Calculated properties

| Crystal | Space group | Case | Method | Remark | Result |
|---|---|---|---|---|---|
| tetragonal rutile tin(IV) oxide | - | Zn$_\text{Sn}$-Sb$_\text{Sn}$ complex, charge +1, spin 1, about C1 symmetry, nucleus: Sn with 6 O at 2.00 to 2.16 Å, 2.16 Å from the atom with the most spin, mean of 2 alike | DD-PBE0 on HSE06 geometries | - | net spin on the atom (in its Voronoi cell) -0.006 electrons |
| 4H-SiC:N (P63mc, 0.781% of Si sites, [N] = 3.8×10²⁰ cm⁻³) | - | charge-neutral periodic doping, quasicubic site bonded to 4 carbon atoms, cell fixed to the undoped r2SCAN lattice, dopant site symmetry m, no spin-orbit interaction | TASK on r2SCAN geometries | not checked against measurements; another form is close in energy, and other methods may prefer it | theoretical mean energy of the majority-spin impurity band in the gap (above the valence band edge) 1.05 eV; theoretical bottom of the majority-spin impurity band in the gap (above the valence band edge) 0.93 eV; theoretical top of the majority-spin impurity band in the gap (above the valence band edge) 1.12 eV; filling of the majority-spin impurity band in the gap 100 %; share on N of the majority-spin impurity band in the gap 34 %; share on N's neighbors of the majority-spin impurity band in the gap 33 % |
| hexagonal La2O3 | P-3m1 | In on La's site | DFT (r2SCAN) | - | distance from the In atom to its nearest neighbour, O (charge +2) 2.09 Å; displacement of the In atom from the lattice site (charge +2) 0.55 Å; distance from the In atom to its nearest neighbour, O (charge 0) 2.07 Å; displacement of the In atom from the lattice site (charge 0) 0.40 Å; distance from the In atom to its nearest neighbour, O (charge -2) 2.42 Å; displacement of the In atom from the lattice site (charge -2) 0.24 Å |
| an O vacancy near the interface of ZrO2/SiO2 on Si(001) | - | 2.8 Å into the amorphous ZrO2 from interface 3, the second interface of SiO2 with ZrO2, at a site bonded to 4 Zr | hybrid DFT (HSE06) | one site in one model; the glass itself may hold the carrier; the defect moves or rebonds away from this site; a lower structure may be missing; this method missed its lab check; includes rebonding | mass-weighted displacement ΔQ between the charge states (+2/0) 14.0 amu^½ Å |
| non-crystalline In–Ga–Zn oxide with [In]:[Ga]:[Zn] = 2:1:2 | - | H atom (neighbours Zn at 1.69 Å (which has 2 O), In at 1.84 Å (4 O); nearest O at 2.78 and 2.79 Å) at an O vacancy holding one H (charge 0; as H on metal; the missing O was bonded to 2 In and 1 Zn; nearest metals Zn at 1.8 Å, In at 2.2 Å, In at 2.3 Å, Zn at 2.9 Å and Ga at 3.5 Å) | HSE06 on r2SCAN geometries | a learned potential made the glass; it may ionize in a larger cell; this form is never the stable one in HSE06 | net s spin on the atom (in its PAW sphere) 0.007 electrons |
| amorphous In-Ga-Zn oxide (In:Ga:Zn = 3:1:1) | - | O atom (bonded to 3 In and 1 Zn; 3.96 Å from the defect) at an O vacancy with one H 3.9 Å away (charge +1; as H on metal; the missing O was bonded to 1 In and 3 Zn; the metals nearest to the vacant site are Zn at 2.0 Å, Zn at 2.1 Å, Zn at 2.4 Å, In at 2.5 Å and In at 3.0 Å) | DFT (r2SCAN) | such values missed their lab check; a learned potential made the glass | quadrupole coupling C_Q of ¹⁷O -2.32 MHz; field-gradient asymmetry η 0.40 |
| aqueous [AgBr(H$_{2}$O)$_{3}$] complex | - | four-coordinate tetrahedral, total spin 0 | ωB97M-V/SMD//B3LYP-D4 with 12 explicit outer waters | - | total intrinsic atomic orbital charge on the outer waters 0.05 e |
| cubic yttrium sesquioxide | - | Ge$_\text{Y}$-F$_\text{O}$ complex, most stable geometry for each charge state | DD-r2SCAN | not checked against measurements | lowest principal value of the elastic dipole (positive if it expands the crystal) (charge +2, Fermi level at the valence band top) -10.8 eV; middle principal value of the elastic dipole (positive if it expands the crystal) (charge +2, Fermi level at the valence band top) -10.3 eV; highest principal value of the elastic dipole (positive if it expands the crystal) (charge +2, Fermi level at the valence band top) -6.5 eV |
| 2H-WSe2 | P63/mmc | Mo on W's site next to interstitial H, 2H polytype, at the measured lattice, charge +1, Cs symmetry | hybrid DFT (HSE06) | - | mean distance from H to 3 W neighbours (for the defect's H) 1.913 Å |
| surface-hydroxylated α-Al$_{2}$O$_{3}$(0001) with bridge-bonded OH at an areal density of 15.3 nm⁻² | - | band of the antisymmetric Mo-O stretch of O bonded to two Al and Mo (mixed with the skeletal bend at Al bonded to six O; one mode per cell) at the reacting site before the step O-H* + (O)2MoF4* → (O)3MoF3* + HF (earlier: MoF6 binds at O-H and loses F as HF, then the grafted group loses F as HF to another O-H), lateral cell size 1.4 nm² | rev-vdW-DF2 | - | mean length of the stretching bonds 1.858 Å |
| interstitial H near the GeO$_{2}$/Ge(110) interface | - | on the a-GeO$_{2}$ side, 0.9 Å from interface 2, bonds to O: 1 at charge +1, 1 at charge -1 | hybrid DFT (HSE06) | one site in one model; the H stays a proton, with its electrons on the stack's own atoms; this method missed its lab check | isotropic Ge-73 hyperfine coupling of the atom with the most spin (charge state 0) -243.1 MHz |
| hydroxylated monoclinic ZrO2(-111), with 4.5 bridging OH per nm² | - | Cl atom (bonded to Cl, and to O and Zr of the surface) of intact adsorbed Cl2, coverage 0.75 per nm² | PBEsol ΔSCF on r2SCAN+rVV10 geometries | its lab check passed, but had no case like this; at best metastable, as a reacted form is lower; a bond of the surface opens; less sure, as electrons probably drifted into a level that the hole pulls down | core-level Cl 2p3/2 binding energy (from the vacuum level of the adsorbate-free surface, calibrated to one measured line) 205.08 eV |
| amorphous In-Zn oxide (In:Zn = 1:1) | - | H atom (neighbours In at 1.76 Å (which has 4 O), In at 2.44 Å (5 O); nearest O at 2.39 and 2.53 Å) at an O vacancy with one H 4.2 Å away (charge +1; as H on metal; the missing O was bonded to 3 In and 1 Zn; the metals nearest to the vacant site are In at 2.0 Å, In at 2.3 Å, In at 2.5 Å, Zn at 2.6 Å and Zn at 2.6 Å) | DFT (r2SCAN) | such values missed their lab check, which had only other elements; a learned potential made the glass | quadrupole coupling C_Q of ²H 0.058 MHz; field-gradient asymmetry η 0.06 |
| amorphous indium gallium oxide with an atomic In:Ga ratio of 3:1 | - | 18 Ga atoms, pristine, quenched model 6 | DFT (r2SCAN) | not checked against measurements; a learned potential made the glass | mean initial-state Ga 1s binding-energy shift (of the 10 bonded to 4 O, relative to the mean of all) 0.04 eV; mean initial-state Ga 1s binding-energy shift (of the 6 bonded to 5 O, relative to the mean of all) 0.07 eV |
| amorphous indium zinc oxide with an atomic In:Zn ratio of 1:3 | - | O atom (neighbours Zn at 1.86 Å (which has 4 O), Zn at 1.91 Å (5 O), In at 2.04 Å (5 O); H at 2.17 Å; 2.16 Å from the defect) at an O vacancy with one H 2.5 Å away (charge -1; as H on metal; the missing O was bonded to 1 In and 3 Zn; the metals nearest to the vacant site are Zn at 1.5 Å, Zn at 1.7 Å, In at 2.1 Å, Zn at 2.1 Å and Zn at 3.1 Å) | HSE06 on r2SCAN geometries | such values missed their lab check; a learned potential made the glass; it may ionize in a larger cell; metals trap two of the electrons, and in HSE06 such forms are almost never as stable as charge +1 | quadrupole coupling C_Q of ¹⁷O 4.68 MHz; field-gradient asymmetry η 0.35 |
| MgZnO$_{2}$ (Pmc2₁) with Ga replacing 3.12% of the Mg atoms, a dopant density of 6.6×10²⁰ cm⁻³ | - | periodically doped ordered alloy, neutral impurities, r2SCAN cell parameters from before doping, excluding SOC | DFT (r2SCAN) | not checked against measurements | number of free electrons per dopant 1 |